{"compound": "Hf2MnPt9", "space_group": "P4/mmm", "system": "spins alternating (100) planes", "method": "DFT-HSE06", "remark": "doubtful: it includes the strain energy of another functional's geometry", "energy relative to the ferromagnetic start [meV per Mn atom]": 56.69}
{"compound": "MnBr₃", "space_group": "No. 148", "system": "treated as non-magnetic", "method": "rev-vdW-DF2", "energy relative to the ferromagnetic start [meV per Mn atom]": 1028}